1. Ti₄InC₂P (space group P6̄m2), Mg substitutional on Ti (site 2 of 2), substituted fraction x = 1/16: PBEsol energy of substitution 2.37 eV